[optB86b-vdW on r2SCAN geometries] ScAl (space group Pm-3m), vacancy-mediated cadmium diffusion, substitutional on the Sc site, paired with a Sc vacancy, chemical potentials limited by the elemental phases or spontaneous vacancy formation, competing compounds neglected (remark: the same calculation in r2SCAN missed its lab check; the whole cell distorts, so it may depend on the cell's size; an upper bound; diffusion in real samples may be far faster): activation energy of diffusion with equilibrium vacancies, Sc-rich = 2.51 eV, activation energy of diffusion with equilibrium vacancies, Al-rich = 1.56 eV
[RPBE on r2SCAN geometries] W (tungsten) (space group Pm-3n), vacancy-mediated rhodium diffusion, occupying the W lattice site, associated with a missing W atom (remark: the same calculation in r2SCAN missed its lab check on differences between solutes): activation energy of diffusion with equilibrium vacancies = 6.33 eV, Ea for diffusion at constant cv = 2.86 eV
[r²SCAN] NbN (niobium nitride) (space group P-6m2), vacancy-mediated potassium diffusion, substitutional on the Nb site, paired with a Nb vacancy, chemical potentials limited by the elemental phases or spontaneous vacancy formation, competing compounds neglected (remark: this method missed its lab check; a structure wasn't relaxed in its final electronic state; diffusion in real samples may be far faster): activation energy of diffusion with equilibrium vacancies, Nb-rich = 5.94 eV, activation energy of diffusion with equilibrium vacancies, N-rich = 3.29 eV
[r²SCAN] Nb4N3 (space group I4/mmm), vacancy-mediated vanadium diffusion, substitutional on the Nb site, paired with a Nb vacancy, chemical potentials limited by the elemental phases or spontaneous vacancy formation, competing compounds neglected (remark: this method missed its lab check; diffusion in real samples may be far faster): activation energy of diffusion with equilibrium vacancies, Nb-rich = 4.95 eV, activation energy of diffusion with equilibrium vacancies, N-rich = 3.32 eV
[RPBE on r2SCAN geometries] PtAl2 (platinum dialuminide) (space group Fm-3m), vacancy-mediated zirconium diffusion, substitutional on the Al site, paired with an Al vacancy, chemical potentials limited by the elemental phases or spontaneous vacancy formation, competing compounds neglected (remark: the same calculation in r2SCAN missed its lab check; diffusion in real samples may be far faster): activation energy of diffusion with equilibrium vacancies, Pt-rich = 1.55 eV, activation energy of diffusion with equilibrium vacancies, Al-rich = 2.87 eV
[PBEsol on r2SCAN geometries] MoP (space group P-6m2), Pd migration by the vacancy mechanism, on P's site, paired with a vacancy of P, rich limits set by the pure elements or spontaneous vacancies, ignoring other compounds (remark: the same calculation in r2SCAN missed its lab check; diffusion in real samples may be far faster): activation energy of diffusion with equilibrium vacancies, Mo-rich = 3.37 eV, activation energy of diffusion with equilibrium vacancies, P-rich = 4.90 eV
[optB86b-vdW on r2SCAN geometries] HfC (hafnium carbide) (space group Fm-3m), vacancy-mediated iridium diffusion, substitutional on the Hf site, paired with a Hf vacancy, chemical potentials limited by the elemental phases or spontaneous vacancy formation, competing compounds neglected (remark: the same calculation in r2SCAN missed its lab check; diffusion in real samples may be far faster): activation energy of diffusion with equilibrium vacancies, Hf-rich = 12.53 eV, activation energy of diffusion with equilibrium vacancies, C-rich = 11.11 eV
[RPBE on r2SCAN geometries] TiSi (space group Pnma), Pt migration by the vacancy mechanism, on Si's site, paired with a vacancy of Si, axes b < c < a, rich limits set by the pure elements or spontaneous vacancies, ignoring other compounds (remark: the same calculation in r2SCAN missed its lab check; an upper bound; diffusion in real samples may be far faster): activation energy of diffusion with equilibrium vacancies, Ti-rich = 3.76 eV, activation energy of diffusion with equilibrium vacancies, Si-rich = 5.24 eV
[r²SCAN] TiAlN2 (space group I41/amd), vacancy-mediated gallium diffusion, ordered alloy, substitutional on the N site, paired with a N vacancy (remark: this method missed its lab check; diffusion in real samples may be far faster): equilibrium-vacancy diffusion activation energy with the chemical potential set by N2 = 6.99 eV
[r²SCAN] Mo3Al (space group Pm-3n), Re migration by the vacancy mechanism, on Mo's site, paired with a vacancy of Mo, rich limits set by the pure elements or spontaneous vacancies, ignoring other compounds (remark: this method missed its lab check; an upper bound; diffusion in real samples may be far faster): activation energy of diffusion with equilibrium vacancies, Mo-rich = 6.77 eV, activation energy of diffusion with equilibrium vacancies, Al-rich = 6.43 eV
[PBEsol on r2SCAN geometries] NbAl3 (niobium trialuminide) (space group I4/mmm), vacancy-mediated lanthanum diffusion, substitutional on the Al site, paired with an Al vacancy, chemical potentials limited by the elemental phases or spontaneous vacancy formation, competing compounds neglected (remark: the same calculation in r2SCAN missed its lab check; diffusion in real samples may be far faster): activation energy of diffusion with equilibrium vacancies, Nb-rich = 3.10 eV, activation energy of diffusion with equilibrium vacancies, Al-rich = 3.67 eV
[PBEsol on r2SCAN geometries] Os (space group P63/mmc), Ga migration by the vacancy mechanism, on Os's site, paired with a vacancy of Os (remark: the same calculation in r2SCAN missed its lab check on differences between solutes): activation energy of diffusion with equilibrium vacancies = 6.03 eV, Ea for diffusion at constant cv = 2.55 eV
[PBEsol on r2SCAN geometries] Ta2AlC (space group P63/mmc), vacancy-mediated beryllium diffusion, occupying the Al lattice site, associated with a missing Al atom (remark: the same calculation in r2SCAN missed its lab check; diffusion in real samples may be far faster): equilibrium-vacancy diffusion activation energy with μ_Al set to bulk Al = 3.77 eV
[RPBE on r2SCAN geometries] MoSi2 (molybdenum disilicide) (space group I4/mmm), vacancy-mediated palladium diffusion, substitutional on the Mo site, paired with a Mo vacancy, chemical potentials limited by the elemental phases or spontaneous vacancy formation, competing compounds neglected (remark: the same calculation in r2SCAN missed its lab check; may not be converged with the cell's size; an upper bound; diffusion in real samples may be far faster): activation energy of diffusion with equilibrium vacancies, Mo-rich = 9.12 eV, activation energy of diffusion with equilibrium vacancies, Si-rich = 7.74 eV
[PBEsol on r2SCAN geometries] NbSi2 (space group P6222), Au migration by the vacancy mechanism, on Si's site, paired with a vacancy of Si, rich limits set by the pure elements or spontaneous vacancies, ignoring other compounds (remark: the same calculation in r2SCAN missed its lab check; diffusion in real samples may be far faster): activation energy of diffusion with equilibrium vacancies, Nb-rich = 2.46 eV, activation energy of diffusion with equilibrium vacancies, Si-rich = 3.45 eV
[optB86b-vdW on r2SCAN geometries] HfN (hafnium nitride) (space group Fm-3m), vacancy-mediated palladium diffusion, substitutional on the N site, paired with a N vacancy, chemical potentials limited by the elemental phases or spontaneous vacancy formation, competing compounds neglected (remark: the same calculation in r2SCAN missed its lab check; diffusion in real samples may be far faster): activation energy of diffusion with equilibrium vacancies, Hf-rich = 3.31 eV, activation energy of diffusion with equilibrium vacancies, N-rich = 4.97 eV
[optB86b-vdW on r2SCAN geometries] Ni2Al3 (space group P-3m1), vacancy-mediated antimony diffusion, Sb_Ni + V_Ni start, lowest-energy pair with Sb on the Al site, rich limits from the elemental phases or spontaneous vacancy formation, competing phases ignored (remark: the same calculation in r2SCAN missed its lab check; may not be converged with the cell's size; an upper bound; diffusion in real samples may be far faster): activation energy of diffusion with equilibrium vacancies, Ni-rich = 3.05 eV, activation energy of diffusion with equilibrium vacancies, Al-rich = 1.51 eV
[r²SCAN] Re (rhenium) (space group P63/mmc), vacancy-mediated cadmium diffusion, occupying the Re lattice site, associated with a missing Re atom (remark: this method missed its lab check on differences between solutes): activation energy of diffusion with equilibrium vacancies = 4.74 eV, Ea for diffusion at constant cv = 1.48 eV
[optB86b-vdW on r2SCAN geometries] Ti (titanium) (space group P63/mmc), vacancy-mediated ruthenium diffusion, occupying the Ti lattice site, associated with a missing Ti atom (remark: the same calculation in r2SCAN missed its lab check on differences between solutes; a lower path may be missing): activation energy of diffusion with equilibrium vacancies = 2.60 eV, Ea for diffusion at constant cv = 0.42 eV
[RPBE on r2SCAN geometries] ZrC (zirconium carbide) (space group Fm-3m), vacancy-mediated osmium diffusion, substitutional on the Zr site, paired with a Zr vacancy, chemical potentials limited by the elemental phases or spontaneous vacancy formation, competing compounds neglected (remark: the same calculation in r2SCAN missed its lab check; a lower path may be missing; diffusion in real samples may be far faster): activation energy of diffusion with equilibrium vacancies, Zr-rich = 9.47 eV, activation energy of diffusion with equilibrium vacancies, C-rich = 8.59 eV
[optB86b-vdW on r2SCAN geometries] TiSi2 (titanium disilicide) (space group Cmcm), vacancy-mediated vanadium diffusion, replacing titanium, paired with a titanium vacancy, axes a < c < b, rich limits from the pure elements or spontaneous vacancy formation, competing compounds not considered (remark: the same calculation in r2SCAN missed its lab check; an upper bound; diffusion in real samples may be far faster): activation energy of diffusion with equilibrium vacancies, Ti-rich = 7.38 eV, activation energy of diffusion with equilibrium vacancies, Si-rich = 5.69 eV
[RPBE on r2SCAN geometries] RhAl (rhodium aluminide) (space group Pm-3m), vacancy-mediated scandium diffusion, substitutional on the Rh site, paired with a Rh vacancy, chemical potentials limited by the elemental phases or spontaneous vacancy formation, competing compounds neglected (remark: the same calculation in r2SCAN missed its lab check; may not be converged with the cell's size; an upper bound; diffusion in real samples may be far faster): activation energy of diffusion with equilibrium vacancies, Rh-rich = 4.73 eV, activation energy of diffusion with equilibrium vacancies, Al-rich = 3.14 eV
[RPBE on r2SCAN geometries] MoN (molybdenum mononitride) (space group Pnma), vacancy-mediated lithium diffusion, replacing molybdenum, paired with a molybdenum vacancy, axes b < c < a, rich limits from the pure elements or spontaneous vacancy formation, competing compounds not considered (remark: the same calculation in r2SCAN missed its lab check; the perfect host can distort, which makes this less sure; a structure wasn't relaxed in its final electronic state; diffusion in real samples may be far faster): activation energy of diffusion with equilibrium vacancies, Mo-rich = 2.98 eV, activation energy of diffusion with equilibrium vacancies, N-rich = 2.54 eV
[RPBE on r2SCAN geometries] TiTaN2 (space group I41/amd), vacancy-mediated germanium diffusion, ordered alloy, substitutional on the N site, paired with a N vacancy (remark: the same calculation in r2SCAN missed its lab check; diffusion in real samples may be far faster): equilibrium-vacancy diffusion activation energy with the chemical potential set by N2 = 3.58 eV
[PBEsol on r2SCAN geometries] RuAl (ruthenium aluminide) (space group Pm-3m), vacancy-mediated yttrium diffusion, substitutional on the Al site, paired with an Al vacancy, chemical potentials limited by the elemental phases or spontaneous vacancy formation, competing compounds neglected (remark: the same calculation in r2SCAN missed its lab check; a structure wasn't relaxed in its final electronic state; an upper bound; the vacancy wasn't relaxed in its final electronic state; diffusion in real samples may be far faster): activation energy of diffusion with equilibrium vacancies, Ru-rich = 5.55 eV, activation energy of diffusion with equilibrium vacancies, Al-rich = 6.80 eV
[PBEsol on r2SCAN geometries] Hf (hafnium) (space group P63/mmc), vacancy-mediated silicon diffusion, occupying the Hf lattice site, associated with a missing Hf atom (remark: the same calculation in r2SCAN missed its lab check on differences between solutes): activation energy of diffusion with equilibrium vacancies = 3.36 eV, Ea for diffusion at constant cv = 1.00 eV
[RPBE on r2SCAN geometries] RuSi (ruthenium monosilicide) (space group Pm-3m), vacancy-mediated iridium diffusion, substitutional on the Ru site, paired with a Ru vacancy, chemical potentials limited by the elemental phases or spontaneous vacancy formation, competing compounds neglected (remark: the same calculation in r2SCAN missed its lab check; an upper bound; diffusion in real samples may be far faster): activation energy of diffusion with equilibrium vacancies, Ru-rich = 4.63 eV, activation energy of diffusion with equilibrium vacancies, Si-rich = 4.16 eV
[PBEsol on r2SCAN geometries] Ti2N (space group P42/mnm), Ir migration by the vacancy mechanism, on Ti's site, paired with a vacancy of Ti, rich limits set by the pure elements or spontaneous vacancies, ignoring other compounds (remark: the same calculation in r2SCAN missed its lab check; diffusion in real samples may be far faster): activation energy of diffusion with equilibrium vacancies, Ti-rich = 5.92 eV, activation energy of diffusion with equilibrium vacancies, N-rich = 3.71 eV
[optB86b-vdW on r2SCAN geometries] TaN (space group P-62m), Ti migration by the vacancy mechanism, on Ta's site, paired with a vacancy of Ta, rich limits set by the pure elements or spontaneous vacancies, ignoring other compounds (remark: the same calculation in r2SCAN missed its lab check; may not be converged with the cell's size; diffusion in real samples may be far faster): activation energy of diffusion with equilibrium vacancies, Ta-rich = 6.81 eV, activation energy of diffusion with equilibrium vacancies, N-rich = 4.13 eV
[RPBE on r2SCAN geometries] Ni3Si (space group Pm-3m), Ag migration by the vacancy mechanism, on Ni's site, paired with a vacancy of Ni, rich limits set by the pure elements or spontaneous vacancies, ignoring other compounds (remark: the same calculation in r2SCAN missed its lab check; an upper bound; diffusion in real samples may be far faster): activation energy of diffusion with equilibrium vacancies, Ni-rich = 2.18 eV, activation energy of diffusion with equilibrium vacancies, Si-rich = 1.61 eV